First-principles data

When HgCd4S5 (I-4) (temperature: 600, bands: hse06, doping: 21) is calculated with r²SCAN's bands fitted to HSE06's (with spin-orbit coupling), the band gap of the bands used, in HSE06 with spin-orbit coupling, negative for an overlap is 1.72 eV.
We ran r²SCAN's bands fitted to HSE06's (with spin-orbit coupling) on ordered MgTe₀.₈S₀.₂ (I-4) (temperature: 600, bands: hse06, doping: 20) and found that its band gap of the bands used, in HSE06 with spin-orbit coupling, negative for an overlap is 3.05 eV.
When MgAl₂GeN₄ (Pmn2₁) (temperature: 300, bands: hse06, doping: 19) is calculated with r²SCAN's bands fitted to HSE06's (with spin-orbit coupling), the band gap of the bands used, in HSE06 with spin-orbit coupling, negative for an overlap is 4.84 eV.
We ran r²SCAN's bands fitted to HSE06's (with spin-orbit coupling) on RhSnS (P2₁/c) (temperature: 600, bands: hse06, doping: 19) and found that its band gap of the bands used, in HSE06 with spin-orbit coupling, negative for an overlap is 0.54 eV.
When RhSbTe (P213) (temperature: 600, bands: hse06, doping: 19) is calculated with r²SCAN's bands fitted to HSE06's (with spin-orbit coupling), the band gap of the bands used, in HSE06 with spin-orbit coupling, negative for an overlap is 0.72 eV.
We ran r²SCAN's bands fitted to HSE06's (with spin-orbit coupling) on YAgTe₂ (P-42₁m) (temperature: 300, bands: hse06, doping: 20) and found that its band gap of the bands used, in HSE06 with spin-orbit coupling, negative for an overlap is 1.38 eV.
We ran r²SCAN's bands fitted to HSE06's (with spin-orbit coupling) on CuZn2AlTe4 (I-42m) (temperature: 600, bands: hse06, doping: 20) and found that its band gap of the bands used, in HSE06 with spin-orbit coupling, negative for an overlap is 2.04 eV.
When Ag2TeS3 (Cc) (temperature: 600, bands: hse06, doping: 19) is calculated with r²SCAN's bands fitted to HSE06's (with spin-orbit coupling), the band gap of the bands used, in HSE06 with spin-orbit coupling, negative for an overlap is 1.93 eV.
We ran r²SCAN's bands fitted to HSE06's (with spin-orbit coupling) on SrCu₂GeSe₄ (Ama2) (temperature: 600, bands: hse06, doping: 19) and found that its band gap of the bands used, in HSE06 with spin-orbit coupling, negative for an overlap is 1.70 eV.
We ran r²SCAN's bands fitted to HSE06's (with spin-orbit coupling) on MgBeSi₂P₄ (I-4) (temperature: 900, bands: hse06, doping: 19) and found that its band gap of the bands used, in HSE06 with spin-orbit coupling, negative for an overlap is 1.95 eV.
We ran r²SCAN's bands fitted to HSE06's (with spin-orbit coupling) on Bi₃ScSe₆ (P2₁/m) (temperature: 300, bands: hse06, doping: 19) and found that its band gap of the bands used, in HSE06 with spin-orbit coupling, negative for an overlap is 0.56 eV.
When Y2O2(O2) (P-3m1) (temperature: 600, bands: hse06, doping: 21) is calculated with r²SCAN's bands fitted to HSE06's (with spin-orbit coupling), the band gap of the bands used, in HSE06 with spin-orbit coupling, negative for an overlap is 4.77 eV.
We ran r²SCAN's bands fitted to HSE06's (with spin-orbit coupling) on zinc-blende ZnTe (temperature: 900, bands: hse06, doping: 20) and found that its band gap of the bands used, in HSE06 with spin-orbit coupling, negative for an overlap is 2.02 eV.
We ran r²SCAN's bands fitted to HSE06's (with spin-orbit coupling) on Sr4ZrN4 (P-1) (temperature: 600, bands: hse06, doping: 19) and found that its band gap of the bands used, in HSE06 with spin-orbit coupling, negative for an overlap is 1.76 eV.
When ordered CdTe₀.₂S₀.₈ (I-4) (temperature: 600, bands: hse06, doping: 19) is calculated with r²SCAN's bands fitted to HSE06's (with spin-orbit coupling), the band gap of the bands used, in HSE06 with spin-orbit coupling, negative for an overlap is 1.79 eV.
We ran r²SCAN's bands fitted to HSE06's (with spin-orbit coupling) on Cu2Al2SeS3 (C2) (temperature: 900, bands: hse06, doping: 19) and found that its band gap of the bands used, in HSE06 with spin-orbit coupling, negative for an overlap is 2.86 eV.
We ran r²SCAN's bands fitted to HSE06's (with spin-orbit coupling) on CaZn₂P₂ (P-3m1) (temperature: 600, bands: hse06, doping: 19) and found that its band gap of the bands used, in HSE06 with spin-orbit coupling, negative for an overlap is 1.49 eV.
When Bi₆MoO₁₂ (R-3) (temperature: 900, bands: hse06, doping: 19) is calculated with r²SCAN's bands fitted to HSE06's (with spin-orbit coupling), the band gap of the bands used, in HSE06 with spin-orbit coupling, negative for an overlap is 2.44 eV.
When kesterite Ag₂ZnSnTe₄ (temperature: 900, bands: hse06, doping: 19) is calculated with r²SCAN's bands fitted to HSE06's (with spin-orbit coupling), the band gap of the bands used, in HSE06 with spin-orbit coupling, negative for an overlap is 0.69 eV.
We ran r²SCAN's bands fitted to HSE06's (with spin-orbit coupling) on BiSb₃Te₆ (R3m) (temperature: 300, bands: hse06, doping: 19) and found that its band gap of the bands used, in HSE06 with spin-orbit coupling, negative for an overlap is 0.12 eV.
When SiTeS (P21/c) (temperature: 600, bands: hse06, doping: 19) is calculated with r²SCAN's bands fitted to HSE06's (with spin-orbit coupling), the band gap of the bands used, in HSE06 with spin-orbit coupling, negative for an overlap is 2.61 eV.
We ran r²SCAN's bands fitted to HSE06's (with spin-orbit coupling) on lanthanum copper oxytelluride (LaCuOTe) (P4/nmm) (temperature: 600, bands: hse06, doping: 19) and found that its band gap of the bands used, in HSE06 with spin-orbit coupling, negative for an overlap is 2.00 eV.
We ran r²SCAN's bands fitted to HSE06's (with spin-orbit coupling) on alpha-As2Te3 (C2/m) (temperature: 600, bands: hse06, doping: 19) and found that its band gap of the bands used, in HSE06 with spin-orbit coupling, negative for an overlap is 0.58 eV.
When BiInSe₃ (R3m) (temperature: 600, bands: hse06, doping: 19) is calculated with r²SCAN's bands fitted to HSE06's (with spin-orbit coupling), the band gap of the bands used, in HSE06 with spin-orbit coupling, negative for an overlap is 0.64 eV.